hexagonal MgB2
functional: r2SCAN
vibrational free energy (50 K): 90 meV/atom
vibrational free energy (100 K): 90 meV/atom
vibrational free energy (200 K): 87 meV/atom
vibrational free energy (298 K): 78 meV/atom
vibrational free energy (600 K): 19 meV/atom
vibrational free energy (1000 K): -110 meV/atom

BaGaPO [P3m1, No. 156]
functional: r2SCAN
vibrational free energy (50 K): 41 meV/atom
vibrational free energy (100 K): 37 meV/atom
vibrational free energy (200 K): 20 meV/atom
vibrational free energy (298 K): -7 meV/atom
vibrational free energy (600 K): -131 meV/atom
vibrational free energy (1000 K): -353 meV/atom

MnSO4·H2O [C2/c, No. 15]
functional: r2SCAN+U
vibrational free energy (50 K): 138 meV/atom
vibrational free energy (100 K): 136 meV/atom
vibrational free energy (200 K): 128 meV/atom
vibrational free energy (298 K): 114 meV/atom
vibrational free energy (600 K): 44 meV/atom
vibrational free energy (1000 K): -95 meV/atom

AgCuF3 [P-1, No. 2]
functional: r2SCAN
vibrational free energy (50 K): 38 meV/atom
vibrational free energy (100 K): 34 meV/atom
vibrational free energy (200 K): 16 meV/atom
vibrational free energy (298 K): -12 meV/atom
vibrational free energy (600 K): -140 meV/atom
vibrational free energy (1000 K): -369 meV/atom

SrNi2O4 [P21/m]
functional: r2SCAN+U
vibrational free energy (50 K): 66 meV/atom
vibrational free energy (100 K): 65 meV/atom
vibrational free energy (200 K): 57 meV/atom
vibrational free energy (298 K): 42 meV/atom
vibrational free energy (600 K): -42 meV/atom
vibrational free energy (1000 K): -208 meV/atom

Hf5GaSn3 [P6_3/mcm, No. 193]
functional: r2SCAN
vibrational free energy (50 K): 24 meV/atom
vibrational free energy (100 K): 18 meV/atom
vibrational free energy (200 K): -5 meV/atom
vibrational free energy (298 K): -40 meV/atom
vibrational free energy (600 K): -192 meV/atom
vibrational free energy (1000 K): -453 meV/atom

CuH10C10P2O2I [C2, No. 5]
functional: r2SCAN+rVV10
vibrational free energy (50 K): 189 meV/atom
vibrational free energy (100 K): 187 meV/atom
vibrational free energy (200 K): 179 meV/atom
vibrational free energy (298 K): 166 meV/atom
vibrational free energy (600 K): 107 meV/atom
vibrational free energy (1000 K): -11 meV/atom

Ba2NiRuO6 [R-3m]
functional: r2SCAN+U
vibrational free energy (50 K): 53 meV/atom
vibrational free energy (100 K): 50 meV/atom
vibrational free energy (200 K): 38 meV/atom
vibrational free energy (298 K): 16 meV/atom
vibrational free energy (600 K): -88 meV/atom
vibrational free energy (1000 K): -283 meV/atom

TiAl2 [I41/amd]
functional: r2SCAN
vibrational free energy (50 K): 49 meV/atom
vibrational free energy (100 K): 48 meV/atom
vibrational free energy (200 K): 39 meV/atom
vibrational free energy (298 K): 21 meV/atom
vibrational free energy (600 K): -74 meV/atom
vibrational free energy (1000 K): -259 meV/atom

CrSbO5 [C2/c, No. 15]
functional: r2SCAN+U
vibrational free energy (50 K): 76 meV/atom
vibrational free energy (100 K): 74 meV/atom
vibrational free energy (200 K): 66 meV/atom
vibrational free energy (298 K): 51 meV/atom
vibrational free energy (600 K): -31 meV/atom
vibrational free energy (1000 K): -192 meV/atom

AgPdF3 [P2_1/m, No. 11]
functional: r2SCAN
vibrational free energy (50 K): 42 meV/atom
vibrational free energy (100 K): 38 meV/atom
vibrational free energy (200 K): 20 meV/atom
vibrational free energy (298 K): -8 meV/atom
vibrational free energy (600 K): -133 meV/atom
vibrational free energy (1000 K): -357 meV/atom

Sr2SnN2 [Cmce, No. 64]
functional: r2SCAN
vibrational free energy (50 K): 42 meV/atom
vibrational free energy (100 K): 39 meV/atom
vibrational free energy (200 K): 23 meV/atom
vibrational free energy (298 K): -3 meV/atom
vibrational free energy (600 K): -123 meV/atom
vibrational free energy (1000 K): -340 meV/atom

Ca2VN3 [C2/c, No. 15]
functional: r2SCAN
vibrational free energy (50 K): 69 meV/atom
vibrational free energy (100 K): 67 meV/atom
vibrational free energy (200 K): 59 meV/atom
vibrational free energy (298 K): 43 meV/atom
vibrational free energy (600 K): -42 meV/atom
vibrational free energy (1000 K): -209 meV/atom

KSrPS4 [Pnma, No. 62]
functional: r2SCAN+rVV10
vibrational free energy (50 K): 40 meV/atom
vibrational free energy (100 K): 35 meV/atom
vibrational free energy (200 K): 16 meV/atom
vibrational free energy (298 K): -13 meV/atom
vibrational free energy (600 K): -143 meV/atom
vibrational free energy (1000 K): -373 meV/atom

MgZnPtO4 [Imma, No. 74]
functional: r2SCAN
vibrational free energy (50 K): 72 meV/atom
vibrational free energy (100 K): 71 meV/atom
vibrational free energy (200 K): 63 meV/atom
vibrational free energy (298 K): 49 meV/atom
vibrational free energy (600 K): -29 meV/atom
vibrational free energy (1000 K): -187 meV/atom

Sr6FeIr2O12 [C2/m]
functional: r2SCAN+U
vibrational free energy (50 K): 52 meV/atom
vibrational free energy (100 K): 50 meV/atom
vibrational free energy (200 K): 38 meV/atom
vibrational free energy (298 K): 16 meV/atom
vibrational free energy (600 K): -88 meV/atom
vibrational free energy (1000 K): -282 meV/atom

Ba3SiS5 [I4/mcm, No. 140]
functional: r2SCAN+rVV10
vibrational free energy (50 K): 35 meV/atom
vibrational free energy (100 K): 30 meV/atom
vibrational free energy (200 K): 9 meV/atom
vibrational free energy (298 K): -22 meV/atom
vibrational free energy (600 K): -160 meV/atom
vibrational free energy (1000 K): -401 meV/atom

C10H16N2O8 [P-1]
functional: r2SCAN+rVV10
vibrational free energy (50 K): 214 meV/atom
vibrational free energy (100 K): 213 meV/atom
vibrational free energy (200 K): 207 meV/atom
vibrational free energy (298 K): 198 meV/atom
vibrational free energy (600 K): 150 meV/atom
vibrational free energy (1000 K): 52 meV/atom

W2Co21B6 [Fm-3m, No. 225]
functional: r2SCAN
vibrational free energy (50 K): 54 meV/atom
vibrational free energy (100 K): 52 meV/atom
vibrational free energy (200 K): 42 meV/atom
vibrational free energy (298 K): 24 meV/atom
vibrational free energy (600 K): -73 meV/atom
vibrational free energy (1000 K): -257 meV/atom

Li4(OH)3Br [P2_1/m, No. 11]
functional: r2SCAN
vibrational free energy (50 K): 130 meV/atom
vibrational free energy (100 K): 129 meV/atom
vibrational free energy (200 K): 121 meV/atom
vibrational free energy (298 K): 107 meV/atom
vibrational free energy (600 K): 32 meV/atom
vibrational free energy (1000 K): -116 meV/atom

CsCl-type CaPd
functional: r2SCAN
vibrational free energy (50 K): 21 meV/atom
vibrational free energy (100 K): 14 meV/atom
vibrational free energy (200 K): -13 meV/atom
vibrational free energy (298 K): -52 meV/atom
vibrational free energy (600 K): -214 meV/atom
vibrational free energy (1000 K): -490 meV/atom

Ca4MgSi2N6 [Fddd, No. 70]
functional: r2SCAN
vibrational free energy (50 K): 75 meV/atom
vibrational free energy (100 K): 74 meV/atom
vibrational free energy (200 K): 66 meV/atom
vibrational free energy (298 K): 51 meV/atom
vibrational free energy (600 K): -28 meV/atom
vibrational free energy (1000 K): -188 meV/atom

HfF4 [C2/c]
functional: r2SCAN
vibrational free energy (50 K): 55 meV/atom
vibrational free energy (100 K): 53 meV/atom
vibrational free energy (200 K): 43 meV/atom
vibrational free energy (298 K): 24 meV/atom
vibrational free energy (600 K): -71 meV/atom
vibrational free energy (1000 K): -255 meV/atom

Na2O2 [P-62m, No. 189]
functional: r2SCAN
vibrational free energy (50 K): 54 meV/atom
vibrational free energy (100 K): 53 meV/atom
vibrational free energy (200 K): 43 meV/atom
vibrational free energy (298 K): 24 meV/atom
vibrational free energy (600 K): -73 meV/atom
vibrational free energy (1000 K): -258 meV/atom

B3 MgS
functional: r2SCAN
vibrational free energy (50 K): 46 meV/atom
vibrational free energy (100 K): 44 meV/atom
vibrational free energy (200 K): 32 meV/atom
vibrational free energy (298 K): 10 meV/atom
vibrational free energy (600 K): -96 meV/atom
vibrational free energy (1000 K): -294 meV/atom

UBr2Cl2 [C2/m, No. 12]
functional: r2SCAN+rVV10
vibrational free energy (50 K): 22 meV/atom
vibrational free energy (100 K): 15 meV/atom
vibrational free energy (200 K): -13 meV/atom
vibrational free energy (298 K): -53 meV/atom
vibrational free energy (600 K): -217 meV/atom
vibrational free energy (1000 K): -495 meV/atom

CsAlSiO4 [Pna2_1, No. 33]
functional: r2SCAN
vibrational free energy (50 K): 82 meV/atom
vibrational free energy (100 K): 79 meV/atom
vibrational free energy (200 K): 67 meV/atom
vibrational free energy (298 K): 49 meV/atom
vibrational free energy (600 K): -41 meV/atom
vibrational free energy (1000 K): -213 meV/atom

RbP4N7 [Pnma, No. 62]
functional: r2SCAN
vibrational free energy (50 K): 109 meV/atom
vibrational free energy (100 K): 108 meV/atom
vibrational free energy (200 K): 103 meV/atom
vibrational free energy (298 K): 92 meV/atom
vibrational free energy (600 K): 31 meV/atom
vibrational free energy (1000 K): -98 meV/atom

BaPr2CuO5 [P4/mbm, No. 127]
functional: r2SCAN
vibrational free energy (50 K): 49 meV/atom
vibrational free energy (100 K): 46 meV/atom
vibrational free energy (200 K): 33 meV/atom
vibrational free energy (298 K): 11 meV/atom
vibrational free energy (600 K): -97 meV/atom
vibrational free energy (1000 K): -297 meV/atom

Cu2AuF8 [P-1]
functional: r2SCAN+rVV10
vibrational free energy (50 K): 51 meV/atom
vibrational free energy (100 K): 48 meV/atom
vibrational free energy (200 K): 35 meV/atom
vibrational free energy (298 K): 13 meV/atom
vibrational free energy (600 K): -93 meV/atom
vibrational free energy (1000 K): -291 meV/atom

HgMnTe2 [R3m]
functional: r2SCAN+rVV10
vibrational free energy (50 K): 15 meV/atom
vibrational free energy (100 K): 5 meV/atom
vibrational free energy (200 K): -31 meV/atom
vibrational free energy (298 K): -78 meV/atom
vibrational free energy (600 K): -268 meV/atom
vibrational free energy (1000 K): -579 meV/atom

anhydrite (CaSO4) [Cmcm]
functional: r2SCAN
vibrational free energy (50 K): 91 meV/atom
vibrational free energy (100 K): 90 meV/atom
vibrational free energy (200 K): 81 meV/atom
vibrational free energy (298 K): 66 meV/atom
vibrational free energy (600 K): -12 meV/atom
vibrational free energy (1000 K): -166 meV/atom